Simulation summary

addition reaction RuO4 + SiH4 → RuO2(SiH3O)(OH) in the gas phase by PW6B95-D3(BJ)//ωB97X-D3(BJ) (remark: not checked against measurements) → H(products) − H(reactants) at 298 K -318.3 kJ/mol
aluminum nitride, Fe dopant on an Al site by r²SCAN → m_loc(Fe), q = 0, PAW-sphere projection 3.90 μ_B, m_loc(Fe), q = -1, PAW-sphere projection 3.42 μ_B
one Li atom on free-standing pristine monolayer 1T-ZrS2, at the transition state for passing through by r2SCAN+rVV10 → out-of-plane distance from the centre plane of the sheet 0.01 angstrom, Bader partial charge of lithium 0.84 e, nearest-neighbor Li–S distance 2.17 angstrom, nearest-neighbor Li–Zr distance 2.41 angstrom, ΔE_def(sheet) 2.20 eV
In-Ga-Zn oxide (amorphous, 1:4:1 metal atomic ratio), O atom (bonded to 2 Ga and 1 Zn; 3.29 Å from the defect) at interstitial H (charge -1; as a hydroxyl; nearest metals Ga at 2.4 Å, Zn at 2.6 Å, In at 2.8 Å, In at 2.9 Å and Ga at 3.2 Å) by r²SCAN (remark: such values missed their lab check; a learned potential made the glass; metals trap two of the electrons, and in HSE06 such forms are almost never as stable as charge +1) → C_Q(¹⁷O) 4.62 MHz, EFG tensor asymmetry 0.47